Simulation summary

Q: What does r2SCAN+rVV10 give for the reaction Mo(CO)6 → Mo(CO)5* + CO at a full inhibitor layer of bis(dimethylamino)dimethylsilane (bound by SiMe2(NMe2)2 + H* → SiC4H12N* + C2H7N; 2.1 per nm²), less one molecule per cell, on amorphous SiO2 with 4.1 OH per nm² (1.45 nm² cell) (remark: not checked against measurements; one patch of a glass that a learned potential made; the reference layer relaxed to a lower form; the slab has a lower form)?
A: The energy of the transition state with respect to the separated reactants is 0.83 eV, the reaction barrier from the adsorbed state is 1.43 eV, the shift of the transition-state energy by the inhibitor, inhibited less uninhibited surface, each at its best site is 0.46 eV, the final-state energy with products adsorbed, relative to reactants at infinite separation is 0.66 eV and the reaction energy including product desorption, relative to the separated reactants is 0.86 eV.

Task: estimate the r2SCAN+rVV10 result for the reaction TaCl5 → TaCl4* + Cl* at a full inhibitor layer of aniline (bound by aniline → C6H6N* + ½ H2; 2.0 per nm²), less one molecule per cell, on bare tungsten(110) (A = 1.48 nm² per cell) (remark: not checked against measurements; the inhibitors move aside, over an unknown barrier).
Answer: energy of the transition state with respect to the separated reactants -4.87 eV, reaction barrier from the adsorbed state 0.04 eV and final-state energy with products adsorbed, relative to reactants at infinite separation -4.89 eV

Q: What does HSE06-D3(BJ)//r2SCAN+rVV10 give for the reaction N-H* + MoO2Cl2 → N-MoO2Cl* + HCl at a full inhibitor layer of hexafluoroacetylacetone (enol) (bound by Hhfac + NH2* → C5HO2F6* + NH3; 1.7 per nm²), less one molecule per cell, on amorphous Si₃N₄ with surface densities of 4.3 NH₂ and 4.3 NH per nm² (A = 1.16 nm² per cell) (remark: not checked against measurements; from a constrained structure, not a true saddle; its edge-sharing tetrahedra may be unusually reactive; one patch of a glass that a learned potential made; the slab has a lower form)?
A: The energy of the transition state with respect to the separated reactants is -0.35 eV and the reaction barrier from the adsorbed state is 1.02 eV.

Q: What does optB88-vdW//r2SCAN+rVV10 give for the reaction [C5H8N]* + Ru(EtCp)2 → EtCp* + [C5H8N]Ru(EtCp)* (Ru(EtCp)2 = bis(ethylcyclopentadienyl)ruthenium) at a full inhibitor layer of pentanenitrile (bound by BuCN → C5H8N* + ½ H2; 2.5 per nm²) on bare ruthenium(0001) (A = 1.57 nm² per cell) (remark: not checked against measurements; from a constrained structure, not a true saddle)?
A: The energy of the transition state with respect to the separated reactants is 3.10 eV and the reaction barrier from the adsorbed state is 4.16 eV.

Task: estimate the optB88-vdW//r2SCAN+rVV10 result for the reaction O-H* + MoCl5 → O-MoCl4* + HCl at a full inhibitor layer of bis(dimethylamino)dimethylsilane (bound by SiMe2(NMe2)2 + H* → SiC4H12N* + C2H7N; 1.8 per nm²), less one molecule per cell, on amorphous Al₂O₃ with 7.2 OH/nm² (A = 1.11 nm² per cell) (remark: not checked against measurements; one patch of a glass that a learned potential made; the slab has a lower form).
Answer: energy of the transition state with respect to the separated reactants -1.24 eV, reaction barrier from the adsorbed state 0.50 eV, shift of the transition-state energy by the inhibitor, inhibited less uninhibited surface, each at its best site -0.01 eV, final-state energy with products adsorbed, relative to reactants at infinite separation -2.09 eV and reaction energy including product desorption, relative to the separated reactants -1.58 eV

Task: estimate the r2SCAN+rVV10 result for the reaction [C2H3O2]* + Hf(MeCp)2Me(OMe) → Me* + [C2H3O2]Hf(MeCp)2(OMe)* (Hf(MeCp)2Me(OMe) = methoxo(methyl)bis(methylcyclopentadienyl)hafnium) at a full inhibitor layer of acetic acid (bound by AcOH + OH* → C2H3O2* + H2O; 6.7 per nm²), less one molecule per cell, on amorphous HfO2 with 6.7 OH per nm² (1.19 nm² cell) (remark: not checked against measurements; one patch of a glass that a learned potential made).
Answer: energy of the transition state with respect to the separated reactants 0.96 eV, reaction barrier from the adsorbed state 1.71 eV and final-state energy with products adsorbed, relative to reactants at infinite separation 0.49 eV

Q: What does rev-vdW-DF2//r2SCAN+rVV10 give for the reaction HfCp(NMe2)3 → Hf(C5H5)(NMe2)2* + NMe2* (HfCp(NMe2)3 = (cyclopentadienyl)tris(dimethylamido)hafnium) at a full inhibitor layer of butyl(dimethylamino)dimethylsilane (bound by SiMe2(nBu)(NMe2) → SiC8H20N* + ½ H2; 1.3 per nm²), less one molecule per cell, on bare copper(111) (A = 1.48 nm² per cell) (remark: not checked against measurements; the inhibitors move aside, over an unknown barrier)?
A: The energy of the transition state with respect to the separated reactants is 0.08 eV, the reaction barrier from the adsorbed state is 1.14 eV, the shift of the transition-state energy by the inhibitor, inhibited less uninhibited surface, each at its best site is 0.27 eV and the final-state energy with products adsorbed, relative to reactants at infinite separation is -0.79 eV.

Task: estimate the optB88-vdW//r2SCAN+rVV10 result for the reaction Ru(EtCp)2 → C14H17Ru* + H* (by C-H scission; Ru(EtCp)2 = bis(ethylcyclopentadienyl)ruthenium) at a full inhibitor layer of butanethiol (bound by BuSH → C4H9S* + ½ H2; 5.9 per nm²), less one molecule per cell, on bare molybdenum(110) (A = 1.54 nm² per cell) (remark: not checked against measurements; an unconfirmed saddle; the inhibitors move aside, over an unknown barrier).
Answer: energy of the transition state with respect to the separated reactants 0.94 eV, reaction barrier from the adsorbed state 1.81 eV and shift of the transition-state energy by the inhibitor, inhibited less uninhibited surface, each at its best site 3.42 eV